Simulation summary

F on O's site in amorphous InGaZnO4 of low density (5.24 g/cm³), at an O site originally bonded to Zn at 2.02 Å, Zn at 2.04 Å, In at 2.22 Å, In at 2.23 Å, Fermi level at the conduction band minimum, against ½F2 and ½O2 by DD-PBE0 (remark: a learned potential made the glass; not checked against measurements; one site in one model) -> E^f (q = +1) -0.42 eV, E^f (q = -1) -0.35 eV
α-quartz SiO2(0001) with a geminal silanol density of 9.7 nm⁻², after 6.3 nm⁻² of surface OH was swapped for Cl, reaction OH(surface) + HCl(g) → Cl(surface) + H2O(g), periodic surface cell, 1.44 nm² in area by r2SCAN+rVV10 (remark: not checked against measurements) -> mean ΔE_rxn from zero up to this coverage 0.48 eV, incremental reaction energy, averaged from 3.5 per nm² up to this coverage 0.51 eV
β-Si3N4 [P63/m], Sb on Si's site, net spin 1 μB at charge -2 and 0 μB at charge -3 by HSE06 + one-dimensional multiphonon theory (remark: it has rearranged away from the named sites; one vibration describes it poorly; the repulsion is overstated; depends on where the coupling is taken; such values missed their lab check badly, and real capture can be far faster) -> σn (direct multiphonon, 300 K, q = -2) 1.7e-21 cm², σn (direct multiphonon, 150 K, q = -2) 4.3e-24 cm², σn (direct multiphonon, 450 K, q = -2) 2.7e-20 cm², electron trapping coefficient at 300 K via direct multiphonon emission, trap charge state -2 prior to capture 2.3e-14 cm³/s, apparent activation energy for thermally activated electron capture, from σn(T) near 300 K, capture at charge -2 0.19 eV
F-covered Ru(0001) at a coverage of 11.9 F atoms/nm², starting from the clean surface, periodic surface cell, 0.76 nm² in area by r2SCAN+rVV10 (remark: from a provisional projection) -> mean ICOHP for F-Ru pairs where the added F binds to 1 Ru -4.12 eV, average F–Ru ICOBI of added F atoms coordinated to 1 Ru 0.47
HCp adsorbed on the molybdenum (110) surface by r2SCAN+rVV10//rev-vdW-DF2 (remark: the same calculation in rev-vdW-DF2 missed its lab check) -> adsorption energy (negative values indicate binding) -2.81 eV, formation energy relative to CH4(g) and H2(g) 3.95 eV
monoclinic HfO2, nickel interstitial (Ni(i)), charge +1, spin 1/2, about Ci symmetry, nucleus: Ni with 4 O at 1.98 to 1.99 Å and 2 Hf at 2.47 to 2.48 Å, part of the defect and with the most spin by PBEsol on HSE06 geometries (remark: transition-metal guests' couplings missed their lab check; the orbital term is left out, and may be large) -> ⁶¹Ni anisotropic hyperfine interaction constant b (A∥ = a + 2b) 77.3 MHz
hexafluorobutadiene adsorbed on amorphous Al2O3 with 7.2 OH per nm², coverage 0.90 per nm², intact by r2SCAN+rVV10 (remark: one small patch, and a learned potential made the glass; the surface is metastable, as it has a lower form) -> adsorbate net charge from Bader analysis -0.06 e, VL shift upon adsorption 0.17 eV
H-terminated Si(110) (one H per top-layer Si atom), reaction Si-H* + MoO2Cl2 → Si-(MoO2Cl2·H)*, 1.25 nm² of surface per supercell by optB88-vdW//r2SCAN+rVV10 (remark: not checked against measurements) -> ΔE_rxn (separated reactants → adsorbed products) -0.59 eV
pristine W(110), reaction Ru(EtCp)2 → C14H17Ru* + H* (by C-H scission; Ru(EtCp)2 = bis(ethylcyclopentadienyl)ruthenium) at a full inhibitor layer of (dimethylamino)trimethylsilane (bound by SiMe3(NMe2) → SiC5H14N* + ½ H2; 2.0 per nm²), at a gas pressure of 10 Pa, in a 1.48 nm² simulation cell by transition-state theory on optB88-vdW//r2SCAN+rVV10 (remark: not checked against measurements; assumes that the H is carried off; the inhibitors move aside, over an unknown barrier; with estimated vibrations) -> log10 of the net rate per site in s⁻¹ at 150 °C, ignoring competing reactions -8.6, log10 of the net rate per site in s⁻¹ at 250 °C, ignoring competing reactions -7.3, log10 of the net rate per site in s⁻¹ at 350 °C, ignoring competing reactions -6.4